Computed values

- Ti (space group P63/mmc), Os migration by the vacancy mechanism, on Ti's site, paired with a vacancy of Ti: r²SCAN transition-state osmium magnetic moment 0 Bohr magnetons, relaxation volume ΔV_rel at the transition state -14.1 Å³, minimum Os-Ti distance at the transition state 2.34 angstrom